First-principles data

Q: What does HSEsol give for pyrochlore lanthanum dititanate [No. 227] ((110) in-plane biaxial strain of +3%, no out-of-plane cell relaxation)?
A: The calculated bandgap energy is 4.14 eV.
When unstrained La2Ti2O7 (monoclinic perovskite, P21) is measured, the band gap is 3.8 eV.